DFT (r2SCAN) predicts that an O atom (bonded to 1 In, 1 Ga and 2 Zn; 3.90 Å from the defect) at interstitial H (charge -1; as H on metal; nearest metals Zn at 1.8 Å, In at 2.0 Å, In at 2.4 Å, Ga at 2.7 Å and Ga at 2.7 Å) in amorphous InGaZnO4 cooled from the melt at 3 K/ps (remark: such values missed their lab check; a learned potential made the glass; usually not the lowest form at this charge) has a ¹⁷O quadrupolar coupling constant C_Q of 1.83 MHz and a η (EFG) of 0.66.